First-principles data

crystal	system	method	remark	result
amorphous In-Ga-Zn oxide (In:Ga:Zn = 5:1:3)	In atom (bonded to 5 O at 2.03 to 2.27 Å), defect-free, quenched sample 4	r2SCAN meta-GGA	such values missed their lab check, which had only other elements; a learned potential made the glass	quadrupole coupling C_Q of ¹¹⁵In -211 MHz; field-gradient asymmetry η 0.75
InGaZnO4 (amorphous)	In atom (bonded to 6 O; 2.97 Å from the defect) at interstitial H (charge +1; as a hydroxyl; nearest metals Zn at 2.5 Å, In at 2.6 Å, Ga at 3.0 Å, In at 3.0 Å and In at 3.2 Å)	HSE06 on r2SCAN geometries	such values missed their lab check, which had only other elements; a learned potential made the glass; includes a lasting rearrangement of the glass	quadrupole coupling C_Q of ¹¹⁵In -169 MHz
a-InGaZnO (In:Ga:Zn = 10:1:1)	In atom (bonded to 5 O at 2.05 to 2.20 Å), defect-free, quenched sample 2	r2SCAN meta-GGA	such values missed their lab check, which had only other elements; a learned potential made the glass; the sign means little, as η is near 1	quadrupole coupling C_Q of ¹¹⁵In 214 MHz; field-gradient asymmetry η 0.93
amorphous In-Ga-Zn oxide (In:Ga:Zn = 2:1:1)	In atom (bonded to 6 O at 2.10 to 2.44 Å), defect-free, quenched sample 4	LAK on r2SCAN geometries	such values missed their lab check, which had only other elements; a learned potential made the glass	quadrupole coupling C_Q of ¹¹⁵In -177 MHz
a-InGaZnO (In:Ga:Zn = 3:1:2)	In atom (bonded to 6 O at 2.09 to 2.31 Å), defect-free, quenched sample 1	r2SCAN with semicore states	such values missed their lab check, which had only other elements; a learned potential made the glass	quadrupole coupling C_Q of ¹¹⁵In 231 MHz
In2O3 (amorphous)	In atom (bonded to 5 O; 3.94 Å from the defect) at interstitial H (charge -1; as H on metal; nearest metals In at 1.8 Å, In at 2.0 Å, In at 2.5 Å, In at 3.3 Å and In at 3.7 Å)	LAK on r2SCAN geometries	such values missed their lab check, which had only other elements; a learned potential made the glass; usually not the lowest form at this charge; the sign means little, as η is near 1	quadrupole coupling C_Q of ¹¹⁵In 170 MHz
amorphous In-Ga-Zn oxide (In:Ga:Zn = 3:1:1)	In atom (bonded to 5 O at 2.07 to 2.22 Å), defect-free, quenched sample 3	HSE06 on r2SCAN geometries	such values missed their lab check, which had only other elements; a learned potential made the glass	quadrupole coupling C_Q of ¹¹⁵In -171 MHz
amorphous In-Ga-Zn oxide (In:Ga:Zn = 5:1:6)	In atom (bonded to 6 O at 2.12 to 2.52 Å), defect-free, quenched sample 1	HSE06 on r2SCAN geometries	such values missed their lab check, which had only other elements; a learned potential made the glass	quadrupole coupling C_Q of ¹¹⁵In -214 MHz
In-Ga-O in the amorphous phase (In:Ga at. ratio 1:1)	In atom (with a share of the trapped electrons; neighbours O at 2.02, 2.16, 2.38 and 2.53 Å; nearest metal In at 2.94 Å; 1.75 Å from the defect) at an O vacancy (charge 0; the missing O was bonded to 4 In; nearest metals In at 1.7 Å, In at 2.1 Å, In at 2.5 Å, In at 2.6 Å and Ga at 3.8 Å)	HSE06 on r2SCAN geometries	such values missed their lab check, which had only other elements; a learned potential made the glass; includes a lasting rearrangement of the glass	quadrupole coupling C_Q of ¹¹⁵In -431 MHz; field-gradient asymmetry η 0.44
amorphous In-Ga-Zn oxide (In:Ga:Zn = 4:1:1)	In atom (bonded to 6 O at 2.07 to 2.39 Å), defect-free, quenched sample 1	LAK on r2SCAN geometries	such values missed their lab check, which had only other elements; a learned potential made the glass; the sign means little, as η is near 1	quadrupole coupling C_Q of ¹¹⁵In 183 MHz
amorphous In-Ga-Zn oxide (In:Ga:Zn = 4:2:3)	In atom (bonded to 5 O; 3.16 Å from the defect) at interstitial H (charge -1; as H on metal; nearest metals Zn at 1.8 Å, In at 1.9 Å, Zn at 3.0 Å, Zn at 3.1 Å and In at 3.2 Å)	LAK on r2SCAN geometries	such values missed their lab check, which had only other elements; a learned potential made the glass; usually not the lowest form at this charge	quadrupole coupling C_Q of ¹¹⁵In -225 MHz